Simulation summary

[vdW-DF] cubic PbF2 (space group Fm-3m), under biaxial strain of +1.2% in the (001) plane (remark: doubtful): hole mass (harmonic mean over directions) = 5.896 m_e
[RPBE+U] rutile SnO2 (space group P4_2/mnm), pressurized to 4.5 GPa: hole mass (harmonic mean over directions) = 1.485 m_e